First-principles data

At the hybrid DFT (HSE06) level, an N dangling bond backed by two Si and one Ga, with the N replaced by O, near the Si$_{3}$N$_{4}$/polar GaN interfaces (1.3 Å from the Ga-face GaN (0001) interface (interface 1) into the amorphous Si$_{3}$N$_{4}$) (remark: one site in one model; not checked against measurements) shows a ΔE$_{rxn}$ for passivation against O$_{2}$ and N$_{2}$ molecules at a mid-gap E$_{F}$ of GaN (negative exothermic) of -3.41 eV.